First-principles data

We ran HSE06 on r2SCAN geometries on an O atom (bonded to 1 In and 2 Ga; 3.74 Å from the defect) (the higher in coupling of 2 such) at interstitial H (charge +1; as a hydroxyl; nearest metals Ga at 2.4 Å, In at 2.5 Å, In at 2.5 Å, Zn at 2.7 Å and Ga at 2.9 Å) in amorphous multicomponent oxide with In, Ga and Zn cations in a mole ratio of 1:3:2 (remark: such values missed their lab check; a learned potential made the glass) and found that its ¹⁷O C_Q is 6.05 MHz.
We ran r2SCAN+rVV10//rev-vdW-DF2 on the formation of 2 SiH₃* from Si₂H₆* on Ru(0001) with acac preadsorbed at an areal density of 2.5 nm⁻² (1.59 nm² cell, acac: acetylacetonate) (remark: the same calculation in rev-vdW-DF2 missed its lab check on clean surfaces' barriers; an adsorbate has partly split; an adsorbed state may be short-lived; it may split as it lands) and found that its intrinsic activation energy of the surface step, from the adsorbed reactant is 0.91 eV.
When a C atom (in C5H5Co; bonded to H, 2 C and Co; one of 5 alike) of the adsorbed product of the step Co(C5H5)(CO)* → Co(C5H5)* + CO* (earlier: CoCp(CO)2 dissociates at its bond to CO) on bare Al(111) slab (coverage 0.91 per nm²) is calculated with r2SCAN+rVV10 (remark: the product may have lower forms), the C-H bond distance is 1.08 Å, the C-C bond length (min) is 1.42 Å, the longest C-C bond distance is 1.43 Å, the C-Co bond distance is 2.08 Å and the vertical distance above the highest heavy atom of the adsorbate-free surface is 3.1 Å.
When an interstitial tungsten atom (Wᵢ) in sellaite (magnesium difluoride) (with the pure elements as reservoirs) is calculated with DFT-HSE06 (remark: a lower state may be missing; a hybrid suits this metal reservoir poorly; not checked against measurements), the defect formation energy of the 0 charge state for E_F at the valence band edge is 12.55 eV, the defect formation energy of the -1 charge state for E_F at the valence band edge is 20.73 eV and the defect formation energy of the -2 charge state for E_F at the valence band edge is 30.08 eV.
When the elementary step Al(CH₃)₂Cl* → Al(CH₃)Cl* + CH₃* on IrAl(110) (Al/Ir termination) precovered with 2.9 CH₂CHCH₂ per nm² (1.02 nm² cell) is calculated with r2SCAN+rVV10//rev-vdW-DF2 (remark: the same calculation in rev-vdW-DF2 missed its lab check on clean surfaces' barriers; no saddle, and the path may rise further), the proposed-path barrier height above the adsorbed initial state is 0.43 eV and the apparent barrier along the proposed path, referenced to the gas-phase reactant is -1.69 eV.
When cleavage of CH₄* into CH₃* and H* on CoSi(100) with Co/Si termination and 6.8 preadsorbed CH₃ per nm² (1.17 nm² cell) is calculated with RPBE//rev-vdW-DF2 (remark: the layer rearranges into a higher form than its reference, and a lower one may exist), the reverse activation energy relative to the separately adsorbed products is 0.18 eV.
When the Sn–N hydrolysis step in wet etching of surface-oxidized tin nitride by aqueous acid (H₃O⁺ on the SnF₃-NHSn(OH)₃ cluster) (3 further explicit waters, etchant at 1 mol/L, hydrolysis) is calculated with ωB97M-V/C-PCM//B3LYP-D4 (remark: this method missed its lab check; includes the metal's uptake of water; the metal may hold too few waters; forms with a further bridge, which can be much lower, were left out), the ΔG_RC relative to isolated reactants (T = 25 °C) is -179.9 kJ/mol, the relative free energy of the transition state with respect to the separated reactants, Sn-N scission and H transfer at 25 °C is -83.2 kJ/mol and the ΔG of the product complex vs. separated reactants (25 °C) is -187.1 kJ/mol.
When an O atom (bonded to 2 In and 2 Ga at 1.93 to 2.47 Å) in amorphous multicomponent oxide with In, Ga and Zn cations in a mole ratio of 3:2:1 (defect-free, quenched sample 7) is calculated with LAK on r2SCAN geometries (remark: such values missed their lab check; a learned potential made the glass), the ¹⁷O C_Q is -2.46 MHz.
When a complex of a boron monovacancy and substitutional sulfur on the nitrogen site (VB–SN) in boron nitride [F4̄3m] (charge -1, spin 1/2, about C3v symmetry, nucleus: S with 3 B at 1.84 Å, part of the defect and with the most spin) is calculated with DD-PBE0 on HSE06 geometries (remark: the isotropic part lacks core polarization), the A_iso(³³S) is 426 MHz and the dipolar part T of the ³³S hyperfine tensor (A∥ = A_iso + 2T) is 34.4 MHz.
When a Ga atom (bonded to 4 O; 3.55 Å from the defect) at an O vacancy with one H 3.9 Å away (charge -1; as H on metal; the missing O was bonded to 3 Ga; the metals nearest to the vacant site are Ga at 1.3 Å, Ga at 1.5 Å, Zn at 1.8 Å, Zn at 3.2 Å and Zn at 3.3 Å) in non-crystalline Ga-Zn oxide of metal composition Ga:Zn = 1:1 is calculated with DFT-r2SCAN (remark: not checked against measurements; a learned potential made the glass; metals trap two of the electrons; without the cell's charged background, about 0.2 eV higher per unit of positive charge; with the core hole its sign may differ), the initial-state contribution to the Ga 1s binding energy shift from the average over Ga atoms in the defect-free film is -0.21 eV and the ΔE_B(Ga 1s, initial state) with respect to the same site in the defect-free cell is -0.37 eV.
We ran r2SCAN ΔSCF on HSE06 geometries on an O atom (bonded to 1 Si at 1.57 Å and 1 Hf at 1.99 Å with an angle of 127°; 2.5 Å from the defect's centre; 0.3 Å into the amorphous HfO2 from the SiO2/HfO2 interface nearest the channel's upper face) at an O vacancy (charge 0; 2.7 Å into the amorphous HfO2 from the SiO2/HfO2 interface nearest the channel's upper face) in a stack of HfO2/SiO2 on Si(001) (remark: atoms' shifts narrowly missed their lab check; one small model of the interface) and found that its O 1s chemical shift relative to the same atom in the absence of the defect is 0.04 eV.
We ran PBE0-D3(BJ)//ωB97X-D3(BJ) on the gas-phase silylation Rh(MeCp)(chd) + SiH4 → Rh(SiH3)(chd) + MeCpH (MeCpH: 1-methylcyclopentadiene, chd: 1,3-cyclohexadiene) (remark: not checked against measurements; the saddle lies below the separated products; part of the path wasn't followed, so the barrier may be higher; a far lower saddle may exist) and found that its activation enthalpy at 298 K relative to the separated reactants on the singlet surface is 106.5 kJ/mol.
When a surface Hf atom (bonded to 6 O, and to O of the adsorbate; 1.1 Å below the adsorbate-free surface's top heavy atom) beside adsorbed atomic O on hydroxylated m-HfO₂(001) slab with 7.6 bridge-bonded OH per nm² of surface (coverage 0.95 per nm²) is calculated with r2SCAN+rVV10, the smallest bond length d(Hf–O) is 2.05 Å, the max. Hf-O bond distance is 2.22 Å and the bond length between surface Hf and adsorbate O is 2.07 Å.
We ran r2SCAN+rVV10 with spin–orbit coupling on N adatom on free-standing monolayer WSi₂N₄ (remark: an unsure charge correction; such values missed their lab check) and found that its (-/2-) defect level above the top of the valence band is 2.46 eV, its (-/2-) defect level below the bottom of the conduction band is -0.23 eV and its (-1/-2) transition level referenced to vacuum is -2.76 eV.
We ran HSE06-D3(BJ)//r2SCAN+rVV10 on the etch step (*Si)2(*SiH)SiH + H(g) → (*Si)(*SiH)SiH2 + *Si• (H• breaking the Si-Si back bond; biaxially strained by +2%) on Si(100)-(2×1), with one H on each dimer atom (1.23 nm² cell) (remark: not checked against measurements) and found that its energy change on forming the product from the separated reactants is -0.99 eV.
We ran transition-state theory on RPBE with PBEsol's prefactor on Fe adatom at a close-packed Rh(100) step (remark: the same calculation in r2SCAN+rVV10 missed its lab check on barriers) and found that its rate constant k(25 °C) per path for terrace hops is 0.043 s⁻¹, its rate constant k(100 °C) per path for terrace hops is 27 s⁻¹, its rate constant k(250 °C) per path for terrace hops is 42000 s⁻¹ and its rate constant k(400 °C) per path for terrace hops is 2.5e+06 s⁻¹.
When gaseous CpH (name: cyclopentadiene) is calculated with binary-encounter-Bethe (BEB) theory on G0W0 levels//ωB97X-D3(BJ) (remark: not checked against measurements), the rate coefficient for ionization by electron impact (Maxwell–Boltzmann distribution, k_BT_e = 2 eV) is 4.2e-16 m³/s, the rate coefficient for ionization by electron impact (Maxwell–Boltzmann distribution, k_BT_e = 3 eV) is 2.9e-15 m³/s, the rate coefficient for ionization by electron impact (Maxwell–Boltzmann distribution, k_BT_e = 5 eV) is 1.8e-14 m³/s and the rate coefficient for ionization by electron impact (Maxwell–Boltzmann distribution, k_BT_e = 10 eV) is 8.8e-14 m³/s.
When H_i near the a-Al₂O₃/a-Si₃N₄ interface (4.6 Å into the amorphous Al2O3 from interface 1, bonded to 1 O at charge +1, bonded to 1 Al at charge -1) is calculated with DFT-HSE06 (remark: one site in one model; shallow levels aren't counted; its depth differs with its charge), the stable charge state q at E_F = E_V (amorphous Si₃N₄) is 1 e and the q at E_F = E_CBM of amorphous Si₃N₄ is -1 e.
When the gas-phase proton-transfer reaction WHF₅ + H₂ → WH₂F₄ + HF is calculated with CCSD(T)//ωB97X-D3(BJ) (remark: the same calculation in ωB97M-V missed its lab check on activation energies; its basis overbinds saddles with such heavy atoms, so the barrier is probably too low), the activation enthalpy at 298 K relative to the separated reactants on the singlet surface is 105.5 kJ/mol.
We ran HSE06 (relaxed in HSE06) on a-InGaZnO (In:Ga:Zn = 2:2:1) with one O atom replaced by N (at an O site originally bonded to Ga at 1.85 Å, Ga at 1.86 Å, In at 2.25 Å) (remark: a learned potential made the glass; not checked against measurements, and a related check on crystals missed; the RPA puts such levels lower in energy; one site in one model; includes a lasting rearrangement of the glass) and found that its (+/-) defect level below the bottom of the conduction band is 0.59 eV.
We ran DFT-PBEsol on antipolar o-Hf₀.₅Zr₀.₅O₂ (Pbca) with 6.25% of cation sites occupied by Si and 6.25% by Ce (stress-free, one quasi-random Hf14Zr14Si2Ce2O64 cell) (remark: not checked against measurements) and found that its energy referenced to the polar Pca21 structure is 16.5 meV per formula unit.
When the reaction Si-C + CH3OH → Si-OCH3 + H-C of one molecule with one Si-C bond in Si₃₂C₁₆O₄₈H₃₂ model of organosilicate glass (SiCOH) in which one bridge in four is CH₂ (at one 1.86 Å bond picked as typical, with the attacked Si bonded to 2 O and 2 C, and the leaving C to 2 H and 2 Si at angles of 108°, 110° and 118° to the bond) is calculated with PBE0-D3(BJ) on r2SCAN+rVV10 geometries (remark: not checked against measurements; the glass is a bond-switching model), the initial-state energy (molecule next to the bond) referenced to the free gas and the bare glass is -0.63 eV.
We ran harmonic transition-state theory on rev-vdW-DF2 on the reaction cyclo[C(CH3)(NCH3)N(CH3)Si]* → SiC(CH3)(NCH3)2* on Ni/Si-terminated NiSi(010) (axes b < a < c) (remark: this method missed its lab check on barriers; the surface itself rearranges; a pose that displaces a surface atom is lower; the barrier may be far too high, as the path may not begin at the reactant's lowest pose) and found that its log₁₀ of the backward rate constant k_b (s⁻¹) at 300 °C is 8.5.
When Au on Sc's site in cubic Sc2O3 [Ia-3] (on the 24d site with 6 O neighbours at a mean 2.12 Å) is calculated with DD-RSH-CAM, the r_min(Au–O), charge state q = -1 is 2.09 Å, the displacement of Au from the lattice site in charge state -1 is 0.18 Å, the r_min(Au–O), charge state q = -2 is 2.03 Å and the displacement of Au from the lattice site in charge state -2 is 1.05 Å.
When an O atom (bonded to 4 In; 2.56 Å from the defect) at an O vacancy with one H 2.8 Å away (charge -1; as H on metal; the missing O was bonded to 4 In; the metals nearest to the vacant site are In at 1.8 Å, In at 2.1 Å, In at 2.1 Å, In at 2.6 Å and In at 3.7 Å) in am-In₂O₃ is calculated with HSE06 on r2SCAN geometries (remark: such values missed their lab check; a learned potential made the glass; it may ionize in a larger cell; metals trap two of the electrons, and in HSE06 such forms are almost never as stable as charge +1), the ¹⁷O C_Q is -3.39 MHz.
When a free-standing (001) film of 6 cation layers cut from antipolar orthorhombic (Pbca) ZrO2 (indexed on a 10.1 × 5.3 × 5.1 Å cell, bare, doped with 2 Al for Zr and 1 O vacancy per 53 Å² cell, dopants in the outermost cation layer) is calculated with r2SCAN on r2SCAN+rVV10 geometries (remark: not checked against measurements), the dissolution energy of α-Al₂O₃ in the host, with monoclinic ZrO₂ expelled is 0.241 eV per Al and the change in vacuum-level discontinuity on dopant incorporation (surface near the dopants minus remote surface) is -0.02 eV.
We ran r2SCAN + T-matrix and Boltzmann transport on an interstitial gold atom (Auᵢ) in wurtzite aluminium nitride [P6₃mc] (charge +1, no free-carrier scattering, 1e20 defects/cm³, averaged over directions) (remark: this method missed its lab check on dopants that give free carriers; the defect's scattering is probably a little low; rough, as an atom is too loosely held to be harmonic) and found that its κ_L (300 K, boundary MFP 20 nm) is 24.6 W/(m K), its κ_L (300 K, boundary MFP 100 nm) is 45.0 W/(m K) and its κ_L (300 K, boundary MFP 1000 nm) is 63.0 W/(m K).
When the gas-phase dissociative electron attachment e⁻ + LaCl2(NEt2) → LaCl2 + NEt2⁻ is calculated with B2GP-PLYP-D3(BJ)//ωB97X-D3(BJ) (remark: not checked against measurements), the thermochemical reaction threshold ΔE(0 K) is 3.10 eV.
When an O atom (bonded to 3 In and 1 Ga; 3.97 Å from the defect) at interstitial H (charge -1; as H on metal; nearest metals In at 1.8 Å, Zn at 2.5 Å, Ga at 2.9 Å, In at 3.1 Å and Ga at 3.1 Å) in a-InGaZnO₄ cooled at a rate of 3 × 10¹² K/s is calculated with DFT-r2SCAN (remark: such values missed their lab check; a learned potential made the glass; usually not the lowest form at this charge; includes a lasting rearrangement of the glass), the ¹⁷O C_Q is 2.36 MHz and the asymmetry parameter of the nuclear quadrupole interaction is 0.59.
When an In atom (bonded to 5 O; to 6 O without the defect; 3.06 Å from the defect) at interstitial H (charge -1; as H on metal; nearest metals In at 1.9 Å, In at 2.1 Å, Zn at 2.7 Å, Zn at 2.9 Å and In at 3.1 Å) in amorphous multicomponent oxide with In, Ga and Zn cations in a mole ratio of 5:1:6 is calculated with DFT-r2SCAN (remark: not checked against measurements; a learned potential made the glass; usually not the lowest form at this charge; without the cell's charged background, about 0.2 eV higher per unit of positive charge; with the core hole its sign may differ), the initial-state contribution to the In 1s binding energy shift from the average over In atoms in the defect-free film is 0.23 eV and the ΔE_B(In 1s, initial state) with respect to the same site in the defect-free cell is 0.37 eV.
When one impact of a neutral 25 eV Ar atom on β-Si3N4(0001) with 6.0 NH2 and 6.0 NH per nm², after 6.0 exchanges per nm² of NH2 for F (incident along the normal, on a line that passes 0.14 Å from H 0.7 Å above the top and 0.53 Å from N 0.2 Å below the top, slab at 0 K, depths below the host's highest atom, negative above it) is calculated with r2SCAN molecular dynamics (remark: the total energy wasn't well conserved; one trajectory, not a mean), the kinetic energy of the projectile at t = 43.9 fs is 2.10 eV, the kinetic energy of the projectile at t = 73.1 fs is 0.78 eV, the kinetic energy of the projectile at t = 114.6 fs is 2.96 eV, the kinetic energy of the projectile at t = 144.5 fs is 3.99 eV, the kinetic energy of the projectile at t = 158.2 fs is 4.11 eV and the kinetic energy of the projectile at t = 185.9 fs is 4.12 eV.
When Fe on Ga's site next to P on N's site in wurtzite GaN [P63mc] (charge 0, spin 5/2, about C3v symmetry, nucleus: Ga with 3 N at 1.93 to 1.94 Å and 1 P at 2.22 Å, 3.69 Å from the atom with the most spin, mean of 3 alike) is calculated with PBEsol on HSE06 geometries (remark: the isotropic part lacks core polarization), the A_iso(⁶⁹Ga) is 8.15 MHz and the anisotropic part (A∥ − a_iso)/2 of the ⁶⁹Ga hyperfine interaction is 2.00 MHz.